First-principles data

tetragonal AuPdTi (I4mm, tetragonal)
functional: PET-OMAD-S (machine-learned potential)
Hill-averaged shear modulus GH: 48.74 GPa
polycrystalline Young's modulus (Hill): 133.5 GPa
elastic modulus C11: 194.5 GPa
elastic modulus C12: 179.7 GPa
elastic modulus C13: 126.8 GPa
elastic modulus C33: 286.9 GPa

Nb4W2Mo3 (P-3m1)
functional: MACE-MPA-0 (machine-learned potential)
Hill-averaged shear modulus GH: 87.37 GPa
polycrystalline Young's modulus (Hill): 236.8 GPa
elastic modulus C11: 380.7 GPa
elastic modulus C12: 200.0 GPa
elastic modulus C13: 232.0 GPa
elastic modulus C33: 363.6 GPa

tetragonal ordered KI₀.₅Cl₀.₅ (P4/mmm, tetragonal)
functional: PET-OMAD-S (machine-learned potential)
Hill-averaged shear modulus GH: 7.36 GPa
polycrystalline Young's modulus (Hill): 18.96 GPa
energy relative to the composition-weighted average of KCl and KI in their Fm3̄m forms: 46.82 meV per atom
VRH Poisson's ratio: 0.288
isotropic aggregate VP: 3.044 km s⁻¹
transverse sound velocity vt of the polycrystalline aggregate: 1.661 km s⁻¹

orthorhombic Ga₈AgCu₃V₂Zr₂ (Fmm2, orthorhombic)
functional: MACE-MPA-0 (machine-learned potential)
Hill-averaged shear modulus GH: 43.13 GPa
polycrystalline Young's modulus (Hill): 113.2 GPa
highest zone-center phonon frequency of the computed cell: 222.3 cm^-1
energy relative to the composition-weighted average of ZrVCu₂Ga₄ and ZrVAg₂Ga₄ in their P4mm forms: 11.54 meV per atom
VRH Poisson's ratio: 0.312
isotropic aggregate VP: 4.644 km s⁻¹

tetragonal ordered ZnS₀.₅Te₀.₅ (I4̄2d, tetragonal)
functional: PET-MAD-S 1.6+D3(BJ) (machine-learned potential)
Hill-averaged shear modulus GH: 28.31 GPa
polycrystalline Young's modulus (Hill): 73.62 GPa
elastic modulus C11: 84.96 GPa
elastic modulus C12: 49.12 GPa
elastic modulus C13: 49.78 GPa
elastic modulus C33: 84.87 GPa

rhombohedral WV₄ (R3̄m, rhombohedral)
functional: PET-OMat-S (machine-learned potential)
Hill-averaged shear modulus GH: 30.75 GPa
polycrystalline Young's modulus (Hill): 87.51 GPa
elastic modulus C11: 229.3 GPa
elastic modulus C12: 164.5 GPa
elastic modulus C13: 174.3 GPa
elastic modulus C33: 216.2 GPa

orthorhombic Al₂NiY (Cmmm, orthorhombic)
functional: MACE-MPA-0 (machine-learned potential)
Hill-averaged shear modulus GH: 43.54 GPa
polycrystalline Young's modulus (Hill): 111.7 GPa
VRH Poisson's ratio: 0.282
isotropic aggregate VP: 5.657 km s⁻¹
transverse sound velocity vt of the polycrystalline aggregate: 3.116 km s⁻¹
Debye temperature from elastic wave velocities: 389.8 K

In5N2As2Sb (Cm)
functional: PET-MAD-S 1.6 (machine-learned potential)
Hill-averaged shear modulus GH: 29.91 GPa
polycrystalline Young's modulus (Hill): 78.81 GPa
VRH Poisson's ratio: 0.318
empirical-model Hv: 4.516 GPa
isotropic aggregate VP: 4.236 km s⁻¹
transverse sound velocity vt of the polycrystalline aggregate: 2.190 km s⁻¹

Sc6Zn5Si (Cmmm)
functional: MACE-MPA-0 (machine-learned potential)
Hill-averaged shear modulus GH: 40.17 GPa
polycrystalline Young's modulus (Hill): 100.5 GPa
VRH Poisson's ratio: 0.251
isotropic aggregate VP: 5.056 km s⁻¹
transverse sound velocity vt of the polycrystalline aggregate: 2.917 km s⁻¹
Debye temperature from elastic wave velocities: 365.8 K

monoclinic Cu₁₀Pt₂PdCo (Pm, monoclinic)
functional: MACE-MPA-0 (machine-learned potential)
Hill-averaged shear modulus GH: 59.94 GPa
polycrystalline Young's modulus (Hill): 159.3 GPa
highest zone-center phonon frequency of the computed cell: 237.7 cm^-1
energy relative to the composition-weighted average of CoPtCu₅ and PdPtCu₅ in their R3m forms: 3.238 meV per atom
VRH Poisson's ratio: 0.329
isotropic aggregate VP: 4.646 km s⁻¹

tetragonal ScMgNO (P4/mmm, tetragonal)
functional: hybrid DFT (HSE06)
Hill-averaged shear modulus GH: 147.7 GPa
polycrystalline Young's modulus (Hill): 352.0 GPa
elastic modulus C11: 398.4 GPa
elastic modulus C12: 60.65 GPa
elastic modulus C13: 109.2 GPa
elastic modulus C33: 357.9 GPa

tetragonal PtFeSc₂ (P4/mmm, tetragonal)
functional: PET-OMat-S (machine-learned potential)
Hill-averaged shear modulus GH: 48.90 GPa
polycrystalline Young's modulus (Hill): 129.7 GPa
elastic modulus C11: 178.2 GPa
elastic modulus C12: 91.62 GPa
elastic modulus C13: 96.62 GPa
elastic modulus C33: 194.5 GPa